HSE06 predicts that MnZnF4 in P21/c (remark: not the ground state) has a shortest interatomic distance of 2.041 Å.
r2SCAN gives NiGeP₃ in Cc a shortest interatomic distance of 2.215 Å.
r2SCAN gives CsHgBrI2 in P21/m a shortest interatomic distance of 2.606 Å.
r2SCAN predicts that PdCu₄ in C2/m has a shortest interatomic distance of 2.515 Å.
HSE06 gives Ga₂SSe₂ in Cm a shortest interatomic distance of 2.325 Å.
HSE06 gives NaO₂Cl in C2/c a shortest interatomic distance of 1.559 Å.
r2SCAN predicts that BaSn₅Te₆ in C2/m has a shortest interatomic distance of 3.095 Å.
r2SCAN gives Sr₃NiAu in C2/m a shortest interatomic distance of 2.236 Å.
HSE06 gives Cu₂ZnSiO₄ in C2/m a shortest interatomic distance of 1.756 Å.
r2SCAN gives TiNbAl₆ in C2/m a shortest interatomic distance of 2.691 Å.
r2SCAN gives La₃In₂Ga₂ in C2/m a shortest interatomic distance of 2.529 Å.
HSE06 predicts that Cd2SeTe in Cm has a shortest interatomic distance of 2.662 Å.
HSE06 predicts that In₂AlAs₂Sb in Cm has a shortest interatomic distance of 2.457 Å.
HSE06 gives MgCd4Se2Te3 in Cm a shortest interatomic distance of 2.577 Å.
r2SCAN gives InAuAs2 in C2/m a shortest interatomic distance of 2.477 Å.
r2SCAN gives Ti₈C₂N₃ in C2/m a shortest interatomic distance of 2.072 Å.
r2SCAN gives Ca₂Pd₂Ga in C2/c a shortest interatomic distance of 2.530 Å.
r2SCAN gives Pb₅CdS₆ in C2/m a shortest interatomic distance of 2.754 Å.
r2SCAN gives K2Cd3SnP4 in Cm a shortest interatomic distance of 2.500 Å.
r2SCAN predicts that YNiAu in P21/c has a shortest interatomic distance of 2.312 Å.
HSE06 predicts that PbSnSTe in P2₁/m has a shortest interatomic distance of 2.709 Å.
r2SCAN predicts that Ag₈Cu in C2/m has a shortest interatomic distance of 2.714 Å.
r2SCAN gives Nb₃Rh₇ in C2/m a shortest interatomic distance of 2.643 Å.
HSE06 gives PbAl₂TiO₆ in C2/c a shortest interatomic distance of 1.794 Å.
HSE06 gives BiSb₃Se₆ in P2₁/m a shortest interatomic distance of 2.556 Å.
r2SCAN gives Y₂FeC₂ in C2/m a shortest interatomic distance of 1.870 Å.
PBEsol predicts that Ru₂Si in C2/m has a shortest interatomic distance of 2.400 Å.
r2SCAN gives Ga₈Al₃ in C2/m a shortest interatomic distance of 2.809 Å.
HSE06 predicts that Ga₂AlBAs₄ in Cm has a shortest interatomic distance of 2.085 Å.
HSE06 predicts that AlB5N6 in C2 has a shortest interatomic distance of 1.561 Å.
HSE06 predicts that MgLa2PtO6 in P21/c has a shortest interatomic distance of 2.008 Å.
r2SCAN predicts that Hf₂NiGe₂ in C2/m has a shortest interatomic distance of 2.300 Å.